Formula; Case; Theory; Remark; 2D stress along the armchair axis (positive if tensile) [N/m]; 2D stress along the zigzag axis (positive if tensile) [N/m]
1L-GeSe in the SnS-type phase; -2% strain in the AC direction, ZZ lattice constant fixed, relaxed from a polar geometry; PBEsol; not checked against measurements; -0.75; -0.52